DFT results

Calculations on Al3As2Sb (space group Imm2) (+2.25% shear strain between [100] and [001]) with DFT-PBE yield a mean electron effective mass of 0.34 electron masses.